DFT results

formula & system & method & remark & Cl 2p3/2 binding energy (referenced to the vacuum level of the adsorbate-free surface, calibrated to one measured line) [eV] \\
\hline
α-Al$_{2}$O$_{3}$ with a hydroxylated (0001) facet carrying terminal OH at 5.1 nm⁻² and bridged OH at 5.1 nm⁻² & Cl atom (no bond to the surface; accepting 3 H bonds from O) of reacted HCl (split into Cl (with no bond to the surface) and H (on O)), 0.73 nm⁻² coverage & PBEsol ΔSCF on r2SCAN+rVV10 geometries & its lab check passed, but had no case like this; other products may be lower & 204.37 \\
bare monoclinic ZrO2(-111) & Cl atom (in Cl3Si; bonded to Si, and to Zr of the surface; Cl-Si 2.13 Å, Cl-surface Zr 3.11 Å) of the adsorbed product of the step SiCl3* → SiCl2* + Cl* (earlier: Si2Cl6 dissociates at its bond to SiCl3; SiCl3 = trichlorosilyl), coverage 0.75 per nm² & r2SCAN ΔSCF on r2SCAN+rVV10 geometries & its lab check passed, but had no case like this; the product may have lower forms & 203.77 \\
bare (0001)-oriented β-Si$_{3}$N$_{4}$ surface & Cl atom (bonded to Si of the surface) of the adsorbed product of the step SiCl3* → SiCl2* + Cl* (earlier: Si2Cl6 dissociates at its bond to SiCl3; SiCl3 = trichlorosilyl), 0.67 nm⁻² coverage & PBEsol ΔSCF on r2SCAN+rVV10 geometries & its lab check passed, but had no case like this; the surface is metastable, as it has a lower form; the product may have lower forms & 204.41 \\
clean (101) face of TiO$_{2}$ in the anatase structure & Cl atom (in Cl2HSi; bonded to Si, and to Ti of the surface; one of 2 alike) of reacted SiHCl3 (split into Cl2HSi (on O and Ti) and Cl (on Ti)), 0.86 nm⁻² coverage & PBEsol ΔSCF on r2SCAN+rVV10 geometries & its lab check passed, but had no case like this; other products may be lower & 205.47 \\